CdZnSe2 in R3m, -1% biaxial strain in the (0001) plane | Stillinger-Weber (force field) | lowest optical phonon at the zone centre (negative if imaginary): 74.57 cm⁻¹
trigonal GaO₃Sc in P3m1, no. 156 | GGA-PBEsol | lowest optical phonon at the zone centre (negative if imaginary): 75.00 cm⁻¹ | mean electronic relative permittivity: 4.644 | long-wavelength refractive index (mean over directions): 2.155 | birefringence (extraordinary less ordinary index): -0.268
hexagonal Sb₄Sn₃ in P6₃/m, no. 176 | LDA | lowest optical phonon at the zone centre (negative if imaginary): -42.68 cm⁻¹
trigonal AlInN₃Sc in P3m1, no. 156, ε_biax = -1% in the (0001) plane | GGA-PBEsol | lowest optical phonon at the zone centre (negative if imaginary): 133.5 cm⁻¹ | mean electronic relative permittivity: 8.171 | long-wavelength refractive index (mean over directions): 2.859 | birefringence (extraordinary less ordinary index): 0.012
alpha-lead(II) oxide, ε_biax = -1.5% in the (001) plane | rVV10 | lowest optical phonon at the zone centre (negative if imaginary): 82.44 cm⁻¹
OsPAs in Pmn21, at 2 GPa | GGA-PBE | lowest optical phonon at the zone centre (negative if imaginary): 136.6 cm⁻¹
monoclinic HfO₈Zr₃ in P2, no. 3 | SevenNet-0 (machine-learned potential) | lowest optical phonon at the zone centre (negative if imaginary): 104.8 cm⁻¹
rhombohedral CMoNNb in R3m, no. 160 | GGA-PBEsol | lowest optical phonon at the zone centre (negative if imaginary): 160.6 cm⁻¹
tetragonal Si₃Sn in P4̄m2, no. 115 | PET-OMat-S (machine-learned potential) | lowest optical phonon at the zone centre (negative if imaginary): 96.48 cm⁻¹
orthorhombic N₄NbTi₃ in Cmmm, no. 65 | GGA-PBEsol | lowest optical phonon at the zone centre (negative if imaginary): 160.8 cm⁻¹
rhombohedral Ge₄Se₃Te in R3m, no. 160 | GGA-PBE | lowest optical phonon at the zone centre (negative if imaginary): 57.28 cm⁻¹
BaSrSnTiO6 in Pmm2 | GGA-PBEsol | lowest optical phonon at the zone centre (negative if imaginary): 74.59 cm⁻¹